formula & space group & case & method & remark & result \\
\hline
Pt3Al & I4/mcm & As substituting for Al, 1 in 8 & PBEsol & - & density of states within about 0.4 eV of the Fermi level 0.475 states/eV per atom \\
D022 niobium trialuminide & - & copper on the aluminum site (Cu$_\text{Al}$) (site 2 of 2), 1/27 substitution & AM05 & - & density of states within about 0.4 eV of the Fermi level 0.259 states/eV per atom \\
tetragonal PdIn$_{6}$ & P4/mmm, no. 123 & neutral indium self-interstitial (In$_\text{i}$), periodic cell with 28 atoms & MS-B86bl & - & density of states within about 0.4 eV of the Fermi level 0.439 states/eV per atom \\
cubic NbW$_{2}$Mo & F-43m, no. 216 & - & r²SCAN & - & density of states within about 0.4 eV of the Fermi level 0.456 states/eV per atom \\
W4NbTiN6 & Pmm2 & sulfur-for-nitrogen substitution (site 1 of 4), on 1 of 12 sublattice sites & r2SCAN+SOC & - & density of states within about 0.4 eV of the Fermi level 0.416 states/eV per atom \\
tetragonal CaMgCu & P4/nmm, no. 129 & neutral calcium vacancy defect (v$_\text{Ca}$), periodic cell with 48 atoms & PBEsol & - & density of states within about 0.4 eV of the Fermi level 0.577 states/eV per atom \\
trigonal discandium carbide & P-3m1, no. 164 & - & PBEsol & - & density of states within about 0.4 eV of the Fermi level 0.824 states/eV per atom \\
Fe3Pt2Ni2 & P-1 & - & HSE06 & doubtful: the cells may be in different spin or electronic states, so their differences needn't come from the stated change & density of states within about 0.4 eV of the Fermi level 0.370 states/eV per atom; spin polarisation near the Fermi level -43.92 %; largest spin moment on one atom 3.364 μB \\
orthorhombic RuCu$_{3}$Ni$_{5}$ & Imm2, no. 44 & - & PBEsol & - & density of states within about 0.4 eV of the Fermi level 1.276 states/eV per atom; spin polarisation near the Fermi level -22.61 %; shear modulus (Hill average) 85.30 GPa; Young's modulus (Hill average) 225.8 GPa; highest zone-centre vibration of the computed cell 266.1 cm⁻¹; largest spin moment on one atom 1.069 μB \\
hexagonal InSn & P-6m2, no. 187 & - & OFR2 & doubtful & density of states within about 0.4 eV of the Fermi level 0.498 states/eV per atom \\
hexagonal Ta$_{3}$V$_{3}$SiGe$_{2}$ & P-62m, no. 189 & - & mBEEF & - & density of states within about 0.4 eV of the Fermi level 0.386 states/eV per atom; spin polarisation near the Fermi level -22.67 %; largest spin moment on one atom 1.403 μB \\
cubic La$_{4}$PoTe$_{3}$ & Pm-3m, no. 221 & bismuth on the polonium site (Bi$_\text{Po}$), 1/4 substitution & vdW-DF2 & - & density of states within about 0.4 eV of the Fermi level 1.011 states/eV per atom \\